ZrTiSi4 (space group C2/m), (001) surface, 21.7 Å film
functional: DFT-PBEsol
surface formation energy: 1.67 J m⁻²

ordered CrAs0.5Sb0.5 (space group Pmn21, #31), (100) slab, d_slab = 3.6 Å
functional: DFT-PBEsol
surface formation energy: 0.91 J m⁻²

ordered Na2S0.5Se0.5 (space group P4/mmm, #123), (101) slab, d_slab = 11.5 Å
functional: DFT-r2SCAN
surface formation energy: 0.28 J m⁻²

Co1 Fe1 (space group Cmmm, #65), (100) slab, d_slab = 8.3 Å
functional: WC
remark: doubtful: it includes the strain energy of another functional's geometry
surface formation energy: 3.52 J m⁻²

Li2 Nb1 O6 Ta1 (space group R-3, #148), (11-20) slab, d_slab = 10.3 Å
functional: vdW-DF-C09
remark: doubtful: it includes the strain energy of another functional's geometry
surface formation energy: 1.40 J m⁻²

ZrTiGe2Si2 (space group C2), (100) surface, 4.4 Å film
functional: rSCAN
remark: doubtful: it includes the strain energy of another functional's geometry
surface formation energy: 1.25 J m⁻²

Al4 Mo1 Ru1 (space group Cmmm, #65), (100) slab, d_slab = 4.5 Å
functional: vdW-DF-cx
remark: doubtful: it includes the strain energy of another functional's geometry
surface formation energy: 2.03 J m⁻²

rutile SnO2 (space group P42/mnm, #136), (001) slab, d_slab = 6.4 Å
functional: rigid-ion Morse (force field)
surface formation energy: 2.42 J m⁻²

GeSiO4 (space group Cmmm), (100) surface, 9.1 Å film
functional: WC
remark: doubtful: it includes the strain energy of another functional's geometry
surface formation energy: 1.55 J m⁻²

ZrNiGe2 (space group Pmn21), (100) surface, 5.9 Å film
functional: DFT-PBE
surface formation energy: 1.23 J m⁻²

C1 Cr1 N2 Nb2 (space group Imm2, #44), (010) slab, d_slab = 6.5 Å
functional: DFT (LDA)
remark: doubtful: it includes the strain energy of another functional's geometry
surface formation energy: 1.86 J m⁻²

scheelite-type NaReO4, (001) slab, d_slab = 8.7 Å
functional: DFT-r2SCAN
surface formation energy: 0.24 J m⁻²

Co2 Fe1 Ni2 (space group C2/m, #12), (100) slab, d_slab = 10.6 Å
functional: DFT-PBE
remark: doubtful: it includes the strain energy of another functional's geometry
surface formation energy: 2.83 J m⁻²

O4 Ti1 W1 (space group Cmmm, #65), (010) slab, d_slab = 13.9 Å
functional: PET-MAD-S 1.6 (machine-learned potential)
surface formation energy: 0.93 J m⁻²

Ca2P (space group R-3m), (10-11) surface, 10.6 Å film
functional: DFT-PBEsol
surface formation energy: 0.57 J m⁻²

CsKF2 (space group P4/mmm), (110) surface, 11.7 Å film
functional: SCAN
remark: doubtful: it includes the strain energy of another functional's geometry
surface formation energy: 0.12 J m⁻²

Cs2 F1 N1 (space group Imm2, #44), (100) slab, d_slab = 3.7 Å
functional: PET-MAD-S 1.6 (machine-learned potential)
surface formation energy: 0.09 J m⁻²

B4 MgO, (10-10) slab, d_slab = 5.7 Å
functional: SevenNet-0+D3(BJ) (machine-learned potential)
surface formation energy: 1.57 J m⁻²
experiment: MgO (phase not stated): surface energy 1.2 J/m² (single crystal, effective cleavage initiation energy, approximate mean, precracked and tested at 77 K, double-cantilever beam cleavage)

Al (space group Fm-3m), (111) surface, 11.5 Å film
functional: DFT (LDA)
remark: doubtful: it includes the strain energy of another functional's geometry
surface formation energy: 1.01 J m⁻²
experiment: Al (fcc, Fm-3m): mean surface energy 1.14 J/m²

Co1 Ni1 Si4 (space group R-3m, #166), (11-20) slab, d_slab = 5.7 Å
functional: DFT-PBEsol
surface formation energy: 1.85 J m⁻²

C2 N3 Ti5 (space group C2/m, #12), (100) slab, d_slab = 17.5 Å
functional: PET-MAD-S 1.6 (machine-learned potential)
surface formation energy: 4.35 J m⁻²

Pd1 Sn4 (space group Ccce, #68), (001) slab, d_slab = 6.4 Å
functional: PET-OMAD-S (machine-learned potential)
surface formation energy: 0.74 J m⁻²

ordered TiSi0.5Ge0.5 (space group C2/m, #12), (100) slab, d_slab = 6.5 Å
functional: DFT-r2SCAN
remark: doubtful: it includes the strain energy of another functional's geometry
surface formation energy: 1.01 J m⁻²

MoGeSi (space group Pmn21), (100) surface, 5.0 Å film
functional: DFT-PBE
remark: doubtful: it includes the strain energy of another functional's geometry
surface formation energy: 1.96 J m⁻²

Co1 Li2 O4 Ti1 (space group C2/m, #12), (010) slab, d_slab = 7.4 Å
functional: DFT-r2SCAN
remark: doubtful: it includes the strain energy of another functional's geometry
surface formation energy: 1.69 J m⁻²

Al1 As2 Ga3 P2 (space group Cm, #8), (010) slab, d_slab = 9.9 Å
functional: DFT-PBE
surface formation energy: 0.67 J m⁻²

Zn2SeTe (space group P3m1), (11-20) surface, 8.4 Å film
functional: SevenNet-0 (machine-learned potential)
surface formation energy: 0.18 J m⁻²

As1 Ga1 In1 Sb1 (space group R3m, #160), (11-20) slab, d_slab = 4.3 Å
functional: DFT-PBEsol
surface formation energy: 0.46 J m⁻²

zinc-blende GaAs (space group F-43m), (110) surface, 16.3 Å film
functional: DFT-PBEsol
remark: doubtful: it includes the strain energy of another functional's geometry
surface formation energy: 0.73 J m⁻²
experiment: surface energy 0.86 J/m² (zinc-blende, (110) face)

Ag1 Cu1 O2 (space group C2/m, #12), (010) slab, d_slab = 8.5 Å
functional: DFT-PBE
surface formation energy: 1.17 J m⁻²

PbMgO2 (space group P4/nmm), (100) surface, 9.6 Å film
functional: LAK
remark: doubtful: it includes the strain energy of another functional's geometry
surface formation energy: 0.62 J m⁻²

Cd2SeTe (space group P3m1), (11-20) surface, 8.9 Å film
functional: DFT-r2SCAN
surface formation energy: 0.24 J m⁻²